DFT results

Formula  Theory  Remark  Result
Cmcm TlI(001) on P42/mnm SnO2(100)  r2SCAN+rVV10  -  work of separation 0.557 J/m²; shortest distance across 2.59 Å; interface dipole -1.34 eV
SrIn2O4(001) on trigonal La2O3(0001)  r2SCAN+rVV10  -  work of separation 1.35 J/m²; shortest distance across 2.19 Å; interface dipole 0.0690 eV
I41/amd Sn(100) on Pm-3m FeCo(110)  r2SCAN+rVV10  -  work of separation 2.55 J/m²; shortest distance across 2.50 Å; contact potential -0.926 eV
Fm-3m Cu(110) on Pnnm PtO2(100), fit 2  r2SCAN+rVV10  this method failed a lab check: work of separation  work of separation 3.06 J/m²